First-principles data

Compound  Space group  System  Method  Result
TiSiC2  P3m1  -2% biaxial strain in the (0001) plane  PET-OMat-S (machine-learned potential)  minimum optical phonon frequency ω_min at the Γ point (imaginary modes negative) 169.4 cm-1
ordered Hf0.25Zr0.75O2  No. 38  +1.5% uniaxial strain along [100]  DFT (r2SCAN)  calculated VBM–CBM gap 4.62 eV